Simulation summary

face-centered cubic Co, (001) surface plane, 8.8 Å film by MACE-MPA-0 (machine-learned potential) -> surface energy σ 2.6 J/m^2; vs experiment: Co (Fm-3m): mean surface energy 2.282 J/m² (high temperature, near melting point)
Ti2Ag (space group I4/mmm), (101) surface, 11.4 Å film by DFT (PBEsol) (remark: doubtful: it includes the strain energy of another functional's geometry) -> surface energy σ 2.1 J/m^2
Li4MgHg2Ge (space group R3m), (11-20) surface plane, 11.4 Å film by r²SCAN+SOC (remark: doubtful: it includes the strain energy of another functional's geometry) -> surface energy σ 0.7 J/m^2
ordered Ga0.75Al0.25N (space group Cm), (010) surface plane, 6.3 Å film by DFT (PBEsol) -> surface energy σ 2.0 J/m^2
In2GaP2Sb (space group P3m1), (11-20) surface plane, 4.3 Å film by DFT (PBEsol) (remark: doubtful: it includes the strain energy of another functional's geometry) -> surface energy σ 0.4 J/m^2
B2 CoTi (space group Pm-3m), (110) surface, 4.2 Å film by DFT (PBE) -> surface energy σ 1.8 J/m^2
w-BN, (11-20) surface plane, 6.4 Å film by DFT (PBE) -> surface energy σ 2.2 J/m^2
trigonal Te (space group P3221), (0001) surface, 11.9 Å film by DFT (PBE) (remark: doubtful: it includes the strain energy of another functional's geometry) -> surface energy σ 0.2 J/m^2